r2SCAN on HSE06 geometries predicts that Sn on In's site next to a vacancy of Ga in InGaZnO4 [P2/m] (Ga and Zn ordered in rows, charge -1, spin 1/2, on the In site with 6 O at a mean 2.19 Å, about C1 symmetry, nucleus: Sn with 6 O at 2.01 to 2.14 Å, part of the defect, 4.86 Å from the atom with the most spin) (remark: the isotropic part lacks core polarization) has an isotropic ¹¹⁹Sn hyperfine coupling a of 15.2 MHz and an axial ¹¹⁹Sn hyperfine coupling b (A∥ = a + 2b) of -0.38 MHz.
RPBE//r2SCAN+rVV10 predicts that the etch step (*Si)GeH2F + H(g) → *Si• + GeH3F(g) (H• breaking the last Ge-Si back bond, from the Ge side) on hydrogen-terminated silicon (111) with one Si-H bond per top-layer atom (1.15 nm² surface cell) (remark: r2SCAN+rVV10 missed its lab check on barriers; no saddle was found; semilocal DFT tends to lower or remove radicals' barriers) has an overall barrier (largest rise from any state to a later one, desorption included) of 0.02 eV.
HSE06 on r2SCAN geometries gives a Zn atom (bonded to 4 O; 2.62 Å from the defect) at interstitial H (charge -1; as H on metal; nearest metals Ga at 1.8 Å, In at 2.1 Å, Zn at 2.6 Å, Zn at 2.7 Å and In at 3.0 Å) in amorphous In-Ga-Zn-O (In:Ga:Zn = 2:1:1) (remark: such values missed their lab check; a learned potential made the glass; usually not the lowest form at this charge) a quadrupole coupling C_Q of ⁶⁷Zn of 10.5 MHz.
PBE0-D3(BJ)//ωB97X-D3(BJ) gives the gas-phase dissociative electron attachment e⁻ + HfCl2(OMe)2 → HfCl(OMe)2 + Cl⁻ (remark: not checked against measurements) a thermochemical threshold energy at 0 K of 1.75 eV.
PBEsol ΔSCF on r2SCAN geometries gives the (Mg$_{\mathrm{Zr}}$ + C$_{\mathrm{O}}$) complex in baddeleyite (zirconia) (charge +2, on the O site with 3 Zr at 2.05 to 2.16 Å, atom: O with 1 C at 1.31 Å, 1 Mg at 2.22 Å and 2 Zr at 2.47 to 2.65 Å, 1.3 Å from the defect) (remark: such values missed their lab check) a core-level O 1s binding-energy shift (relative to the same site in the perfect crystal) of 2.63 eV and a core-level O 1s binding-energy shift (relative to the mean over O's sites in the perfect crystal) of 2.41 eV.
DFT-r2SCAN predicts that P on C's site next to interstitial C in 4H-SiC [P63mc] (4H polytype, charge -1, C1 symmetry, atom: the defect's C, with 1 C and 3 Si as neighbours) has a single-atom (Einstein) wavenumber (stiffest axis, with all other atoms held) of 1162 cm-1, a single-atom (Einstein) wavenumber (middle axis, with all other atoms held) of 772 cm-1 and a single-atom (Einstein) wavenumber (softest axis, with all other atoms held) of 395 cm-1.
r2SCAN ΔSCF on r2SCAN+rVV10 geometries gives a surface Ru atom (bonded to 9 Ru, and to N and Ta of the adsorbate; 0.2 Å above the adsorbate-free surface's top heavy atom; one of 3 alike) beside the adsorbed product of the step Ta(NMe2)5 → Ta(NMe2)4* + NMe2* on pristine Ru(0001) (surface concentration Γ = 0.99 nm⁻²) (remark: its lab check passed, but had no case like this; the product may have lower forms) a core-level Ru 3d5/2 binding energy (from the Fermi level, calibrated to one measured line) of 279.82 eV, a core-level Ru 3d5/2 binding-energy shift (relative to the substrate's own line) of -0.17 eV, an initial-state part of the Ru 3d5/2 shift (relative to the substrate's own line) of -0.20 eV and a final-state (screening) part of the Ru 3d5/2 shift (relative to the substrate's own line) of 0.03 eV.
transition-state theory on ωB97M-V//r2SCAN+rVV10 gives the reaction OH* + FC6H4NH2 → C6H5FN* + H2O on amorphous HfO$_2$ with 6.7×10¹⁴ OH/cm² (lateral cell area 1.19 nm², under 10 Pa of gas) (remark: not checked against measurements; one patch of a glass that a learned potential made) a Arrhenius activation energy of desorption of the gaseous product (250 °C) of 0.83 eV and a log10 of the rate constant of desorption of the gaseous product in s⁻¹ (250 °C) of 8.8.